First-principles data

orthorhombic BaPbSn2O6 in Pmm2, orthorhombic, -4.5% biaxial (010) strain at constant perpendicular cell length by SevenNet-l3i5 (machine-learned potential) => strain-induced change in total energy 65.66 meV per atom, average in-plane stress (tensile positive) -18.23 GPa
ZrTe3 in P4/nmm by r2SCAN (remark: doubtful) => density of states within about 0.2 eV of the Fermi energy 0.636 states/eV per atom
bcc tin in Im-3m, cubic, under an applied pressure of 3 GPa by PBEsol => density of states within about 0.2 eV of the Fermi energy 0.543 states/eV per atom, ⟨v_F⟩ 15.60 10⁵ m/s
rhombohedral ZrSnSi4CGe5 in R3, rhombohedral by PBEsol => reflectance R at λ = 589 nm 56.89 %, index of refraction at 589 nm 3.685, imaginary refractive index (589 nm) 3.499, index of refraction at 193 nm 0.867, imaginary refractive index (193 nm) 2.453
orthorhombic ordered Hf0.5Zr0.5Ni4As2 in Cmmm, orthorhombic, ε_biax = -2% in the (100) plane by r2SCAN => a-axis lattice constant 10.13 Å, cell length b 9.734 Å, lattice parameter c 3.648 Å, ρ 9.595 g cm⁻³, mean nearest-neighbor separation 2.370 Å, distance from nickel to the closest atom in its first coordination shell 2.288 Å
MnCr6Al6 in Immm by PBEsol => density of states within about 0.4 eV of the Fermi energy 0.840 states/eV per atom, highest spin moment of any atom 3.285 μB
trigonal HfMo2CrN4 in P3m1, trigonal by HSE06 => highest spin moment of any atom 2.704 μB
tetragonal Na2ZnSiSe4 in I-4, tetragonal, under an applied pressure of 6 GPa by MS2 => computed bandgap 2.88 eV
trigonal HfW4Se10 in P-3m1, trigonal by MGGAC => computed bandgap 0.00 eV
trigonal MgZn2F6 in P-31m, trigonal by CHGNet 0.3.0 (machine-learned potential) => polycrystalline shear modulus in the Voigt-Reuss-Hill approximation 34.39 GPa, Hill Young's modulus E_H 91.74 GPa, elastic constant C11 141.6 GPa, elastic constant C12 82.06 GPa, elastic constant C13 70.64 GPa, elastic constant C33 110.5 GPa
SnGe3Si6 in R3m by GFN1-xTB (tight binding) (remark: without LO-TO splitting) => highest-frequency Γ mode without LO–TO splitting 473 cm^-1
tetragonal TiRhCu2 in I4/mmm, tetragonal, uniaxially strained by +3% along [100] by revTPSS => density of states within about 0.2 eV of the Fermi energy 0.432 states/eV per atom, ⟨v_F⟩ 3.719 10⁵ m/s
tetragonal Y4Au3Sb in I4/mmm, tetragonal by PBEsol => computed bandgap 0.00 eV
trigonal KInMo2O8 in P-3m1, trigonal by r2SCAN => average electron effective mass 2.74 m_e
TaAgZn6 in P4/mmm by BEEF-vdW => computed bandgap 0.00 eV
tetragonal Sr2PdAg in P4/mmm, tetragonal by HSE06 => cell volume per atom 28.6 Å^3/atom